Simulation summary

K2AgLaBr6 (P21/c) was studied in r²SCAN+rVV10 shifted to the HSE06 gap, where its photon energy at which the direct absorption coefficient reaches 1 μm⁻¹ equals 4.75 eV, its calculated absorption onset relative to the band gap equals 0.26 eV, its photon energy at which the direct absorption coefficient reaches 10 μm⁻¹ equals 4.92 eV, its α_dir(589 nm) equals 0.00 per μm and its ideal solar cell efficiency η (thickness L = 0.5 μm, direct absorption) equals 0.0 %. Within r²SCAN shifted to the HSE06 gap, ZrO2 (Pnma) is found to have a photon energy at which the direct absorption coefficient reaches 1 μm⁻¹ of 6.19 eV, a calculated absorption onset relative to the band gap of 0.38 eV, a photon energy at which the direct absorption coefficient reaches 10 μm⁻¹ of 6.33 eV, an α_dir(589 nm) of 0.00 per μm and an ideal solar cell efficiency η (thickness L = 0.5 μm, direct absorption) of 0.0 %. Within r²SCAN shifted to the HSE06 gap, Ca2ScF7 (P21/c) is found to have a photon energy at which the direct absorption coefficient reaches 1 μm⁻¹ of 9.09 eV, a calculated absorption onset relative to the band gap of 0.04 eV, a photon energy at which the direct absorption coefficient reaches 10 μm⁻¹ of 9.50 eV, an α_dir(589 nm) of 0.00 per μm and an ideal solar cell efficiency η (thickness L = 0.5 μm, direct absorption) of 0.0 %. Within r²SCAN shifted to the HSE06 gap, rhombohedral Rb3Sc(OH)6 (No. 167) is found to have a photon energy at which the direct absorption coefficient reaches 1 μm⁻¹ of 5.52 eV, a calculated absorption onset relative to the band gap of 0.02 eV, a photon energy at which the direct absorption coefficient reaches 10 μm⁻¹ of 6.68 eV, an α_dir(589 nm) of 0.00 per μm and an ideal solar cell efficiency η (thickness L = 0.5 μm, direct absorption) of 0.0 %. orthorhombic GaO (No. 71) was studied in r²SCAN shifted to the HSE06 gap, where its photon energy at which the direct absorption coefficient reaches 1 μm⁻¹ equals 3.15 eV, its calculated absorption onset relative to the band gap equals 0.04 eV, its photon energy at which the direct absorption coefficient reaches 10 μm⁻¹ equals 4.91 eV, its α_dir(589 nm) equals 0.00 per μm and its ideal solar cell efficiency η (thickness L = 0.5 μm, direct absorption) equals 3.0 %. monoclinic LiCa4F10 (No. 12) was studied in r²SCAN shifted to the HSE06 gap, where its photon energy at which the direct absorption coefficient reaches 1 μm⁻¹ equals 3.76 eV, its calculated absorption onset relative to the band gap equals 0.02 eV, its photon energy at which the direct absorption coefficient reaches 10 μm⁻¹ equals 3.99 eV, its α_dir(589 nm) equals 0.00 per μm and its ideal solar cell efficiency η (thickness L = 0.5 μm, direct absorption) equals 0.4 %. Within r²SCAN shifted to the HSE06 gap, monoclinic SnTc(PO4)2 (No. 12) is found to have a photon energy at which the direct absorption coefficient reaches 1 μm⁻¹ of 3.31 eV, a calculated absorption onset relative to the band gap of 0.24 eV, a photon energy at which the direct absorption coefficient reaches 10 μm⁻¹ of 3.38 eV, an α_dir(589 nm) of 0.00 per μm and an ideal solar cell efficiency η (thickness L = 0.5 μm, direct absorption) of 2.3 %. rhombohedral Na2SiTeO6 (No. 146) was studied in r²SCAN shifted to the HSE06 gap, where its photon energy at which the direct absorption coefficient reaches 1 μm⁻¹ equals 5.57 eV, its calculated absorption onset relative to the band gap equals 0.30 eV, its photon energy at which the direct absorption coefficient reaches 10 μm⁻¹ equals 5.92 eV, its α_dir(589 nm) equals 0.00 per μm and its ideal solar cell efficiency η (thickness L = 0.5 μm, direct absorption) equals 0.0 %. trigonal CsCaDyBr6 (No. 163) was studied in r²SCAN+rVV10 shifted to the HSE06 gap (remark: 4f levels left out), where its photon energy at which the direct absorption coefficient reaches 1 μm⁻¹ equals 6.00 eV, its calculated absorption onset relative to the band gap equals 0.02 eV, its photon energy at which the direct absorption coefficient reaches 10 μm⁻¹ equals 6.08 eV, its α_dir(589 nm) equals 0.00 per μm and its ideal solar cell efficiency η (thickness L = 0.5 μm, direct absorption) equals 0.0 %. Within r²SCAN+U shifted to the HSE06 gap, triclinic Na3V(SO4)3 (No. 2) is found to have a photon energy at which the direct absorption coefficient reaches 1 μm⁻¹ of 3.12 eV, a calculated absorption onset relative to the band gap of 0.16 eV, a photon energy at which the direct absorption coefficient reaches 10 μm⁻¹ of 4.99 eV, an α_dir(589 nm) of 0.00 per μm and an ideal solar cell efficiency η (thickness L = 0.5 μm, direct absorption) of 1.4 %. Within r²SCAN+U shifted to the HSE06 gap, monoclinic CoTi2O5 (No. 15) is found to have a photon energy at which the direct absorption coefficient reaches 1 μm⁻¹ of 3.39 eV, a calculated absorption onset relative to the band gap of 0.28 eV, a photon energy at which the direct absorption coefficient reaches 10 μm⁻¹ of 3.81 eV, an α_dir(589 nm) of 0.00 per μm and an ideal solar cell efficiency η (thickness L = 0.5 μm, direct absorption) of 1.7 %. monoclinic BaCoWO6 (No. 5) was studied in r²SCAN+U shifted to the HSE06 gap, where its photon energy at which the direct absorption coefficient reaches 1 μm⁻¹ equals 3.19 eV, its calculated absorption onset relative to the band gap equals 0.09 eV, its photon energy at which the direct absorption coefficient reaches 10 μm⁻¹ equals 3.26 eV, its α_dir(589 nm) equals 0.00 per μm and its ideal solar cell efficiency η (thickness L = 0.5 μm, direct absorption) equals 2.7 %. tetragonal Li2NiSnO4 (No. 119) was studied in r²SCAN+U shifted to the HSE06 gap, where its photon energy at which the direct absorption coefficient reaches 1 μm⁻¹ equals 4.15 eV, its calculated absorption onset relative to the band gap equals 0.61 eV, its photon energy at which the direct absorption coefficient reaches 10 μm⁻¹ equals 5.15 eV, its α_dir(589 nm) equals 0.00 per μm and its ideal solar cell efficiency η (thickness L = 0.5 μm, direct absorption) equals 0.0 %. orthorhombic K3Co2Cl2F5 (No. 44) was studied in r²SCAN+U shifted to the HSE06 gap, where its photon energy at which the direct absorption coefficient reaches 1 μm⁻¹ equals 5.62 eV, its calculated absorption onset relative to the band gap equals 0.60 eV, its photon energy at which the direct absorption coefficient reaches 10 μm⁻¹ equals 6.67 eV, its α_dir(589 nm) equals 0.00 per μm and its ideal solar cell efficiency η (thickness L = 0.5 μm, direct absorption) equals 0.0 %. Within r²SCAN+U+rVV10 shifted to the HSE06 gap, C2H18MnN2O12S2 (P-1) is found to have a photon energy at which the direct absorption coefficient reaches 1 μm⁻¹ of 7.42 eV, a calculated absorption onset relative to the band gap of 1.46 eV, a photon energy at which the direct absorption coefficient reaches 10 μm⁻¹ of 8.95 eV, an α_dir(589 nm) of 0.00 per μm and an ideal solar cell efficiency η (thickness L = 0.5 μm, direct absorption) of 0.0 %. Within r²SCAN shifted to the HSE06 gap, Ba5Ag2F12 (C2/m) is found to have a photon energy at which the direct absorption coefficient reaches 1 μm⁻¹ of 5.16 eV, a calculated absorption onset relative to the band gap of 0.54 eV, a photon energy at which the direct absorption coefficient reaches 10 μm⁻¹ of 7.23 eV, an α_dir(589 nm) of 0.00 per μm and an ideal solar cell efficiency η (thickness L = 0.5 μm, direct absorption) of 0.0 %. Within r²SCAN+U shifted to the HSE06 gap, tetragonal Mg30NiVO32 (No. 123) is found to have a photon energy at which the direct absorption coefficient reaches 1 μm⁻¹ of 5.56 eV, a calculated absorption onset relative to the band gap of 2.66 eV, a photon energy at which the direct absorption coefficient reaches 10 μm⁻¹ of 6.55 eV, an α_dir(589 nm) of 0.00 per μm and an ideal solar cell efficiency η (thickness L = 0.5 μm, direct absorption) of 0.0 %. tetragonal Li3BiO4 (No. 136) was studied in r²SCAN shifted to the HSE06 gap, where its photon energy at which the direct absorption coefficient reaches 1 μm⁻¹ equals 3.01 eV, its calculated absorption onset relative to the band gap equals 0.32 eV, its photon energy at which the direct absorption coefficient reaches 10 μm⁻¹ equals 3.23 eV, its α_dir(589 nm) equals 0.00 per μm and its ideal solar cell efficiency η (thickness L = 0.5 μm, direct absorption) equals 3.9 %. monoclinic CdPuF5 (No. 15) was studied in r²SCAN shifted to the HSE06 gap, where its photon energy at which the direct absorption coefficient reaches 1 μm⁻¹ equals 3.38 eV, its calculated absorption onset relative to the band gap equals 0.26 eV, its photon energy at which the direct absorption coefficient reaches 10 μm⁻¹ equals 6.50 eV, its α_dir(589 nm) equals 0.00 per μm and its ideal solar cell efficiency η (thickness L = 0.5 μm, direct absorption) equals 1.4 %. tetragonal ScSnNbO6 (No. 102) was studied in r²SCAN shifted to the HSE06 gap, where its photon energy at which the direct absorption coefficient reaches 1 μm⁻¹ equals 4.51 eV, its calculated absorption onset relative to the band gap equals 0.76 eV, its photon energy at which the direct absorption coefficient reaches 10 μm⁻¹ equals 5.15 eV, its α_dir(589 nm) equals 0.00 per μm and its ideal solar cell efficiency η (thickness L = 0.5 μm, direct absorption) equals 0.0 %. Within r²SCAN+rVV10 shifted to the HSE06 gap, monoclinic Cs2KTlCl4 (No. 10) is found to have a photon energy at which the direct absorption coefficient reaches 1 μm⁻¹ of 5.07 eV, a calculated absorption onset relative to the band gap of 0.22 eV, a photon energy at which the direct absorption coefficient reaches 10 μm⁻¹ of 5.56 eV, an α_dir(589 nm) of 0.00 per μm and an ideal solar cell efficiency η (thickness L = 0.5 μm, direct absorption) of 0.0 %. NaTlBaCl6 (P312) was studied in r²SCAN+rVV10 shifted to the HSE06 gap, where its photon energy at which the direct absorption coefficient reaches 1 μm⁻¹ equals 3.81 eV, its calculated absorption onset relative to the band gap equals 0.08 eV, its photon energy at which the direct absorption coefficient reaches 10 μm⁻¹ equals 4.10 eV, its α_dir(589 nm) equals 0.00 per μm and its ideal solar cell efficiency η (thickness L = 0.5 μm, direct absorption) equals 0.2 %. Bi2MgSnO6 (R3) was studied in r²SCAN shifted to the HSE06 gap, where its photon energy at which the direct absorption coefficient reaches 1 μm⁻¹ equals 4.48 eV, its calculated absorption onset relative to the band gap equals 0.23 eV, its photon energy at which the direct absorption coefficient reaches 10 μm⁻¹ equals 4.52 eV, its α_dir(589 nm) equals 0.00 per μm and its ideal solar cell efficiency η (thickness L = 0.5 μm, direct absorption) equals 0.0 %. Within r²SCAN shifted to the HSE06 gap, monoclinic Sr2P2O7 (No. 12) is found to have a photon energy at which the direct absorption coefficient reaches 1 μm⁻¹ of 7.70 eV, a calculated absorption onset relative to the band gap of 0.97 eV, a photon energy at which the direct absorption coefficient reaches 10 μm⁻¹ of 8.53 eV, an α_dir(589 nm) of 0.00 per μm and an ideal solar cell efficiency η (thickness L = 0.5 μm, direct absorption) of 0.0 %.